Q: What does DFT-r2SCAN give for LaNi6Ge4 (P-6m2)?
A: The formation energy is -0.43 eV/atom.

Q: What does r2SCAN+rVV10 give for BaLa7As6TeS (Pmmm)?
A: The formation energy is -1.91 eV/atom.

Task: estimate the DFT-PBEsol result for HfNb4C3NH (Cm).
Answer: formation energy -0.85 eV/atom

Q: What does DFT-r2SCAN give for SrZr4N6 (Cmcm)?
A: The formation energy is -1.76 eV/atom.